DFT results

* C on O's site with added H near the interface of amorphous Al2O3 on amorphous InGaZn4O7, 1.9 Å into the amorphous InGaZn4O7 from interface 1: HSE06 (remark: one site in one model; the passivant doesn't stay bonded at the defect) total spin magnetization in charge state 0 1 μB, peak single-atom spin from Hirshfeld population analysis, on C, in the 0 charge state 0.57 μB
* near-interface Si vacancy in Si3N4/Si(001), 9.3 Å from interface 1 into the Si, bonded to 4 Si atoms: HSE06 (remark: one site in one model) total spin magnetization in charge state 0 0.00 μB, d_min(Si–Si) across the vacancy, q = 0 2.89 Å
* substitutional Si on the C site near the SiO2/4H-SiC(11-20) interface, 3.8 Å inside the 4H-SiC as measured from interface 1, site with 4 bonds to Si: HSE06 (remark: one site in one model) total spin magnetization in charge state 0 0.00 μB, nearest-neighbour distance of the Si atom (Si–Si), q = 0 2.147 Å, net atomic charge on the Si atom from IAO population analysis, charge state 0 -0.27 e
* Ga at the Si site near the Si3N4-on-Al0.25Ga0.75N polar-face interfaces, 2.8 Å into the amorphous Si3N4 from interface 2, the N face, (000-1), of Al0.25Ga0.75N against Si3N4, at a site bonded to 4 N: HSE06 (remark: one site in one model) total spin magnetization in charge state -2 1 μB, distance from the Ga atom to its nearest bonded neighbor, N, in the -2 charge state 1.872 Å, net atomic charge on the Ga atom from IAO population analysis, charge state -2 0.86 e, peak single-atom spin from Hirshfeld population analysis, on Si, in the -2 charge state 0.40 μB
* an O vacancy near the interface of HfO2/SiO2 on Si(110), 1.9 Å into the amorphous SiO2 from interface 1, the upper (110) face of Si against SiO2, at a site bonded to 2 Si: HSE06 (remark: one site in one model; the defect moves or rebonds away from this site) total spin magnetization in charge state +2 0.00 μB, d_min(Si–Si) across the vacancy, q = +2 4.47 Å
* an O vacancy with added N near the interface of amorphous Al2O3 on bixbyite In2O3(001), 4.7 Å into the bixbyite In2O3 from interface 1: HSE06 (remark: one site in one model; the defect moves or rebonds away from this site) total spin magnetization in charge state +4 1 μB, distance from the N atom to its nearest bonded neighbor, O, in the +4 charge state 1.322 Å, net atomic charge on the N atom from IAO population analysis, charge state +4 0.11 e, peak single-atom spin from Hirshfeld population analysis, on N, in the +4 charge state 0.54 μB
* oxygen vacancy near the a-ZrO2/a-SiO2 interface, 3-coordinated site (all Zr) in amorphous ZrO2, 2.0 Å away from interface 2: HSE06 (remark: one site in one model) total spin magnetization in charge state +1 1 μB, d_min(Zr–Zr) across the vacancy, q = +1 3.28 Å, peak single-atom spin from Hirshfeld population analysis, on Zr, in the +1 charge state 0.41 μB
* nitrogen vacancy near the Si2N2O/Si(001) interface, 0.2 Å from interface 1 into the Si, bonded to 3 Si atoms: HSE06 (remark: one site in one model) total spin magnetization in charge state 0 1 μB, d_min(Si–Si) across the vacancy, q = 0 2.55 Å, peak single-atom spin from Hirshfeld population analysis, on Si, in the 0 charge state 0.44 μB